DFT results

BaPdWO6 (P312) by r²SCAN -> rms displacement of O along c at 298 K 0.115 Å, r.m.s. amplitude of thermal vibration of O transverse to the c-axis at T = 298 K 0.101 Å
Ca2SnMoO6 (P21/c) by r²SCAN -> root-mean-square displacement of calcium atoms along a at 298 K 0.081 Å, √⟨u_b²⟩ of Ca at 298 K 0.077 Å, rms displacement of Ca along c at 298 K 0.086 Å, root-mean-square displacement of tin atoms along a at 298 K 0.056 Å, √⟨u_b²⟩ of Sn at 298 K 0.055 Å, rms displacement of Sn along c at 298 K 0.056 Å
RbO2H2F (P-421m) by r²SCAN -> rms displacement of Rb along c at 298 K 0.162 Å, r.m.s. amplitude of thermal vibration of Rb transverse to the c-axis at T = 298 K 0.162 Å, rms displacement of O along c at 298 K 0.194 Å, r.m.s. amplitude of thermal vibration of O transverse to the c-axis at T = 298 K 0.185 Å, rms displacement of H along c at 298 K 0.191 Å, r.m.s. amplitude of thermal vibration of H transverse to the c-axis at T = 298 K 0.197 Å
Ba2YWO6 (P42/m) by r2SCAN+U -> rms displacement of Ba along c at 298 K 0.088 Å, r.m.s. amplitude of thermal vibration of Ba transverse to the c-axis at T = 298 K 0.089 Å, rms displacement of Y along c at 298 K 0.060 Å, r.m.s. amplitude of thermal vibration of Y transverse to the c-axis at T = 298 K 0.060 Å, rms displacement of W along c at 298 K 0.053 Å, r.m.s. amplitude of thermal vibration of W transverse to the c-axis at T = 298 K 0.053 Å
HfGeS (P4/nmm) by r²SCAN -> rms displacement of Hf along c at 298 K 0.058 Å, r.m.s. amplitude of thermal vibration of Hf transverse to the c-axis at T = 298 K 0.062 Å, rms displacement of Ge along c at 298 K 0.066 Å, r.m.s. amplitude of thermal vibration of Ge transverse to the c-axis at T = 298 K 0.063 Å, rms displacement of S along c at 298 K 0.066 Å, r.m.s. amplitude of thermal vibration of S transverse to the c-axis at T = 298 K 0.068 Å
SrMgBiF (P4/nmm) by r2SCAN+rVV10 -> rms displacement of Sr along c at 298 K 0.120 Å, r.m.s. amplitude of thermal vibration of Sr transverse to the c-axis at T = 298 K 0.104 Å, rms displacement of Mg along c at 298 K 0.128 Å, r.m.s. amplitude of thermal vibration of Mg transverse to the c-axis at T = 298 K 0.103 Å, rms displacement of Bi along c at 298 K 0.102 Å, r.m.s. amplitude of thermal vibration of Bi transverse to the c-axis at T = 298 K 0.101 Å
ScMoO4 (Pbcn) by r2SCAN+U -> root-mean-square displacement of scandium atoms along a at 298 K 0.076 Å, √⟨u_b²⟩ of Sc at 298 K 0.077 Å, rms displacement of Sc along c at 298 K 0.068 Å, root-mean-square displacement of molybdenum atoms along a at 298 K 0.056 Å, √⟨u_b²⟩ of Mo at 298 K 0.056 Å, rms displacement of Mo along c at 298 K 0.057 Å
orthorhombic inverse perovskite Sr3SiO by r2SCAN+rVV10 -> root-mean-square displacement of strontium atoms along a at 298 K 0.113 Å, √⟨u_b²⟩ of Sr at 298 K 0.109 Å, rms displacement of Sr along c at 298 K 0.109 Å, root-mean-square displacement of silicon atoms along a at 298 K 0.111 Å, √⟨u_b²⟩ of Si at 298 K 0.107 Å, rms displacement of Si along c at 298 K 0.107 Å